Simulation summary

formula  symmetry  system  functional  remark  lattice thermal conductivity at 300 K (with only the defect's force-constant change) [W/(m K)]
3C-silicon carbide  F-43m, No. 216  Te-for-C substitution, net charge +1, 1 unpaired e⁻, 1E20 defects/cc, free-carrier scattering omitted  PBEsol (partly with r2SCAN force constants) + T-matrix and Boltzmann transport  the same calculation in r2SCAN missed its lab check on dopants that give free carriers; the defect's scattering is probably a little low; leaves out scattering by the defect's spin or reorientation; may not be converged in the phonon mesh  285